crystal & system & theory & remark & result \\
\hline
one V atom on free-standing pristine monolayer 1T-ZrS2 & where it lands & r2SCAN+rVV10 & the spin state depends on the k-mesh & Hirshfeld spin moment of V 2.15 μB; total magnetization 1 μB \\
polar orthorhombic (Pca21) ZrO2 with Gd on 6.25% of the cation sites and compensating vacancies on 1.56% of the O sites & (111) film at -2% biaxial strain, one quasi-random Zr30Gd2O63 cell, uniform polarization reversal with oxygen crossing the cation planes, through Pbcm & HSE06 on r2SCAN+rVV10 geometries & the polar phase is strongly distorted; 4f levels left out & calculated bandgap (at the transition state) 4.53 eV \\